{"compound": "an O vacancy with added 2 F near the interface of amorphous HfO2 on amorphous InGaZn4O7", "system": "0.9 Å into the amorphous InGaZn4O7 from interface 2", "method": "r²SCAN", "remark": "one site in one model; not checked against measurements", "binding energy (positive if bound) relative to 2 free F atoms (charge 0 before and after) [eV]": 9.81, "binding energy (positive if bound) relative to 2 free F atoms (Fermi level at mid-gap of amorphous InGaZn4O7) [eV]": 9.59, "binding energy (positive if bound) relative to 2 free F atoms (Fermi level at the CBM of amorphous InGaZn4O7) [eV]": 9.81}
{"compound": "one Al atom on free-standing monolayer GaS with one S vacancy in the upper face", "method": "HSE06+rVV10 on r2SCAN+rVV10 geometries", "remark": "not checked against measurements; a trap on the path costs more to leave; from below, a trap on the path costs more to leave", "barrier to pass through the sheet from where it lands (from above) [eV]": 1.83, "barrier to pass through the sheet from where it lands (from below) [eV]": 1.61}
{"compound": "oxygen vacancy near the HfSiO4/Si(001) interface", "system": "interface 2 between the lower (001) face of Si and amorphous HfSiO4, 5.7 Å into the HfSiO4, 2 Si nearest neighbours", "method": "TASK", "remark": "one site in one model; one charge is only metastable; the same calculation in HSE06 missed its lab check", "transition level above valence band of Si (+1/0) [eV]": -0.99}
{"compound": "low-density a-InGaZnO4 (ρ = 5.24 g/cm³)", "system": "Ga atom (bonded to 5 O at 1.87 to 2.17 Å), pristine, quenched model 6", "method": "r2SCAN with semicore states", "remark": "such values missed their lab check; a learned potential made the glass", "quadrupole coupling C_Q of ⁷¹Ga [MHz]": 6.2}
{"compound": "gaseous ZrS", "system": "name: zirconium monosulfide", "method": "PBE0-D3(BJ)//ωB97X-D3(BJ)", "remark": "not checked against measurements", "anion vertical detachment energy [eV]": 1.31}
{"compound": "adsorbed Si2H6 on the Ni/Si-terminated (111) surface of NiSi at a cyclopentadienyl precoverage of 1.9 nm⁻²", "system": "1.54 nm² surface supercell", "method": "r2SCAN+rVV10//rev-vdW-DF2", "remark": "the same calculation in rev-vdW-DF2 missed its lab check on clean surfaces; an adsorbed state may be short-lived; the clean surface's cell may differ in width; it binds differently on the clean surface", "change in adsorption energy from the clean surface (positive if weaker) [eV]": 0.13}
{"compound": "hydroxylated α-cristobalite SiO2(101) (4.9 single silanols/nm²)", "system": "reaction O-H* + SiMe3(NMe2) → O-SiMe3* + HNMe2 (SiMe3(NMe2) = (dimethylamino)trimethylsilane), 1.63 nm² surface unit cell", "method": "HSE06-D3(BJ)//r2SCAN+rVV10", "remark": "r2SCAN+rVV10 missed its lab check on barriers", "activation barrier (from the adsorbed state) [eV]": 0.63, "transition-state energy (relative to the separated reactants) [eV]": -0.42}
{"compound": "beta-Si3N4", "space_group": "P63/m", "system": "Ta on Si's site, in its lowest form at each charge", "method": "HSE", "remark": "not checked against measurements", "change in formation energy at a hydrostatic volume change of -1.5% (charge +1, Fermi level at the valence band top) [meV]": 223, "change in formation energy at a hydrostatic volume change of +1.5% (charge +1, Fermi level at the valence band top) [meV]": -218, "change in formation energy at -2% biaxial strain in the (001) plane (charge +1, Fermi level at the valence band top) [meV]": 348, "change in formation energy at +2% biaxial strain in the (001) plane (charge +1, Fermi level at the valence band top) [meV]": -399, "change in formation energy at -1% strain under uniaxial stress along [100] in the most favourable orientation (charge +1, Fermi level at the valence band top) [meV]": 20, "change in formation energy at +1% strain under uniaxial stress along [100] in the most favourable orientation (charge +1, Fermi level at the valence band top) [meV]": -98}
{"compound": "elementary step SiH2F* + * → SiHF* + H* on tetragonal WSi2(112) with Si termination", "method": "RPBE//rev-vdW-DF2", "remark": "not checked against measurements; the surface itself rearranges", "reaction energy (each species adsorbed separately) [eV]": -0.23}
{"compound": "a-InGaZnO (In:Ga:Zn = 2:1:1)", "system": "Ga atom (bonded to 4 O; 2.48 Å from the defect) at interstitial H (charge +1; as a hydroxyl; nearest metals Ga at 2.5 Å, Zn at 2.6 Å, In at 2.7 Å, Zn at 2.8 Å and In at 3.0 Å)", "method": "LAK on r2SCAN geometries", "remark": "such values missed their lab check; a learned potential made the glass; includes a lasting rearrangement of the glass", "quadrupole coupling C_Q of ⁷¹Ga [MHz]": 16.9}
{"compound": "bare WC(0001), ending in W", "system": "reaction Hf(NMe2)4 → C8H23HfN4* + H* (by C-H scission; Hf(NMe2)4 = tetrakis(dimethylamido)hafnium), A = 0.88 nm², P = 10 Pa", "method": "transition-state theory on optB88-vdW//r2SCAN+rVV10", "remark": "r2SCAN+rVV10 missed its lab check on sticking probabilities; crowded by its periodic images", "Arrhenius activation energy of the reaction from the adsorbed state (250 °C) [eV]": 0.53, "log10 of the rate constant of the reaction from the adsorbed state in s⁻¹ (250 °C)": 8.3, "log10 of the reverse rate constant in s⁻¹ (250 °C)": -4.6, "log10 of the reaction probability per collision (250 °C)": 0.0}
{"compound": "alpha-GaN", "system": "Sc_Ga-V_N, overall spin moment 0 μB when the defect charge is +3, 1 μB when it is +2, metastable arrangement when it is +2", "method": "HISS", "remark": "the pair isn't bound at some charges; one vibration describes it poorly; such values missed their lab check", "Huang Rhys factor (charge +3, from the geometry of charge +2)": 38, "effective phonon energy (charge +3, along the +3/+2 configuration coordinate) [meV]": 27, "Huang Rhys factor (charge +2, from the geometry of charge +3)": 45, "effective phonon energy (charge +2, along the +3/+2 configuration coordinate) [meV]": 21, "emission width at 0 K (electron capture at charge +3) [eV]": 0.35}
{"compound": "P4mm PbTiO3(001) slab between two SrO-terminated SrRuO3(001) electrodes held at the same potential", "system": "film: 25 cation layers, termination: TiO2, electrodes: SrRuO3 (cubic perovskite) strained to the film, model: abrupt single-domain", "method": "LDA on r2SCAN+rVV10 geometries", "remark": "not checked against measurements; sensitive to spin; carriers spilled into the film in r2SCAN+rVV10, so barriers and fields reflect a pinned band edge, not the interface", "out-of-plane electric field in the film (negative if it opposes the polarization) [MV/cm]": -3.3}
{"compound": "OH-terminated a-MoO3 (4.1 OH/nm²) as a model for molybdenum native oxide", "system": "butylphosphonic acid adsorbed, A = 1.46 nm², P = 10 Pa", "method": "transition-state theory on r2SCAN+rVV10", "remark": "not checked against measurements; one patch of a glass that a learned potential made", "log10 of the equilibrium fractional coverage by the intact molecule, ignoring reactions (250 °C)": 0.0}
{"compound": "w-AlN", "system": "Li_i, at the global minimum of its migration energy profile", "method": "GGA-PBEsol", "remark": "not checked against measurements", "relaxation volume (charge +1, Fermi level at the valence band top) [Å³]": 4.3, "relaxation volume (charge +1, Fermi level at the conduction band bottom) [Å³]": 10.9}
{"compound": "amorphous In-Si oxide (In:Si = 5:1)", "method": "DD-PBE0", "remark": "a learned potential made the glass; not checked against measurements; larger cells give narrower gaps", "calculated gap with tail states [eV]": 3.31}
{"compound": "fluorinated m-HfO2(-111), F areal density 18.3 × 10¹⁴ cm⁻²", "system": "ligand transfer F* + SiCl4 → Cl* + SiFCl3, which hands Cl to a top Hf atom (originally bonded to 5 F and 3 O; already with 1 Cl in place of as many F), surface unit cell of 1.31 nm²", "method": "r2SCAN+rVV10", "remark": "the starting surface has a lower form; the surface is metastable, as it has a lower form", "zero-point correction to the activation barrier (from the adsorbed state) [eV]": 0.01, "zero-point correction to the transition-state energy (relative to the separated reactants) [eV]": 0.02, "zero-point correction to the adsorption energy before reaction [eV]": 0.01, "zero-point correction to the reaction energy (from the separated reactants to the separated products) [eV]": 0.01}
{"compound": "reaction Sc(acac)* → Sc(CH3C(O)CHC(CH2)O)* + H* on Al/Sc-terminated Al3Sc(111)", "system": "acac: acetylacetonate", "method": "optB88-vdW//rev-vdW-DF2", "remark": "this method puts whole depositions too far uphill", "reaction energy (each species adsorbed separately) [eV]": -0.05}
{"compound": "fluorinated α-phase Al2O3(0001) with 15.3 F per square nanometre", "system": "ligand transfer F* + Zn(CH3)2 → CH3* + ZnF(CH3), which hands CH3 to a top Al atom (originally bonded to 3 O and 3 F), surface unit cell of 1.37 nm²", "method": "r2SCAN+rVV10", "remark": "not checked against measurements", "adsorption energy before reaction (negative if bound) [eV]": -0.30, "reaction energy (from the separated reactants to the separated products, in the surface's lowest form found) [eV]": 1.84}
{"compound": "aluminum-doped TiO2 anatase with interstitial hydrogen (1 Al in place of Ti and 1 H_int in 8 formula units)", "system": "most stable of the configurations tested, unstressed, P1 space group", "method": "GGA-PBEsol", "remark": "not checked against measurements", "calculated band gap [eV]": 2.11}
{"compound": "F on P's site in free-standing monolayer phosphorene", "method": "r2SCAN+rVV10", "remark": "such values missed their lab check", "transition level above valence band (0/-1) [eV]": 1.23, "transition level below conduction band (0/-1) [eV]": -0.20, "transition level relative to the vacuum level (0/-1) [eV]": -3.97}
{"compound": "fivefold-coordinated site on GaF3(01-12)", "system": "ligand transfer F* + Al(CH3)3 → CH3* + AlF(CH3)2, which hands CH3 to a top Ga atom (originally bonded to 5 F), surface unit cell of 2.01 nm²", "method": "rev-vdW-DF2//r2SCAN+rVV10", "remark": "not checked against measurements", "reaction energy (from the separated reactants to the separated products) [eV]": -0.71, "reaction energy (from the separated reactants to the adsorbed products, before desorption) [eV]": -2.32, "desorption energy of the gaseous product [eV]": 1.61}
{"compound": "loss of one I atom from adsorbed SiH3I to the surface, forming SiH3* and I*, on Si-terminated TiSi2 (C54) (111)", "method": "harmonic transition-state theory on optB88-vdW//rev-vdW-DF2", "remark": "the same calculation in rev-vdW-DF2 missed its lab check on barriers; a pose with a barely broken bond is lower; it probably has a faster way to split", "log10 of the forward rate constant in s⁻¹ (200 °C)": 8.8, "log10 of the forward rate constant in s⁻¹ (300 °C)": 9.4, "log10 of the forward rate constant in s⁻¹ (400 °C)": 9.8}
{"compound": "surface reaction Ti(cyclo[CCHCHCHCHCH])(ads) → Ti(ads) + cyclo[CCHCHCHCHCH](ads) on TiN(100) (N/Ti termination)", "method": "RPBE//rev-vdW-DF2", "remark": "this method puts whole depositions too far uphill", "reaction energy (each species adsorbed separately) [eV]": 1.50}
{"compound": "gas-phase dissociation ScH(vinyl)2⁺ (rearranged) → ScH(vinyl) + C2H3⁺", "method": "ωB97M-V//ωB97X-D3(BJ)", "remark": "not checked against measurements", "dissociation energy at 0 K [eV]": 6.15}
{"compound": "hexagonal La2O3", "space_group": "P-3m1, trigonal", "system": "H_i, charge 0, spin 1/2, about D3d symmetry, nucleus: La with 7 O at 2.37 to 2.74 Å and 1 H at 2.74 Å, 2.74 Å from the atom with the most spin, mean of 6 alike", "method": "r2SCAN on HSE06 geometries", "remark": "this charge is never the stable one", "net spin on the atom (in its Voronoi cell) [electrons]": -0.004}
{"compound": "gas-phase dissociative ionization e⁻ + InMe2(nPr) → InMe2⁺ + nPr + 2 e⁻", "method": "CCSD(T)//ωB97X-D3(BJ)", "remark": "not checked against measurements", "thermochemical threshold energy at 0 K [eV]": 8.43}
{"compound": "Rh(PF3)2* dissociation into Rh(PF3)* and PF3* on the Al/Rh-terminated RhAl(110) surface", "method": "r2SCAN+rVV10//rev-vdW-DF2", "remark": "the same calculation in rev-vdW-DF2 missed its lab check; an earlier saddle may be higher", "activation barrier from the adsorbed reactant [eV]": 0.59}
{"compound": "adsorbate-free Rh (111) facet", "system": "N atom (in C8H24N4Ta; bonded to 2 C and Ta; N-C 1.44 Å, N-Ta 2.06 Å) of reacted Ta(NMe2)5 (split into C8H24N4Ta (on Rh) and C2H6N (on Rh)), 1.01 nm⁻² coverage", "method": "r2SCAN ΔSCF on r2SCAN+rVV10 geometries", "remark": "its lab check passed, but had no case like this; other products may be lower; the hole is probably overscreened in this small cell; a charge-transfer final state, so the main line may lie higher", "core-level N 1s binding energy (from the Fermi level, calibrated to one measured line) [eV]": 397.92}
{"compound": "CH3N(CH2)CH2 adsorbed on Al-terminated RuAl(100)", "method": "rev-vdW-DF2", "net Bader charge on the adsorbate [e]": -1.60, "work function change on adsorption (one adsorbate per 1.07 nm²) [eV]": -0.04, "highest harmonic wavenumber of the adsorbate [cm-1]": 2997}
{"compound": "gaseous In(hfac)", "system": "name: (hexafluoroacetylacetonato)indium", "method": "r2SCAN-D4//ωB97X-D3(BJ)", "remark": "not checked against measurements", "vertical ionization energy [eV]": 9.35, "adiabatic ionization energy [eV]": 8.99, "vertical electron affinity [eV]": 1.05, "adiabatic electron affinity [eV]": 1.71, "anion vertical detachment energy [eV]": 2.12}
{"compound": "germanium-doped tetragonal-phase Hf0.5Zr0.5O2 (P42/nmc), doping level 6.25% of cation sites", "system": "film constrained in plane to the (111) net of the polar phase, biaxially strained by 0%, own lowest-energy orientation, alloy modeled by one Hf15Zr15Ge2O64 SQS", "method": "r2SCAN+rVV10", "mean Born effective charge of Ge [e]": 3.89, "mean Born effective charge of Hf [e]": 5.28, "mean Born effective charge of Zr [e]": 5.37, "mean Born effective charge of O [e]": -2.62}